Simulation summary

Within HISS, HgSeSn4Te4 in I4mm is found to have a density of states within about 0.2 eV of the Fermi energy of 0.199 states/eV per atom.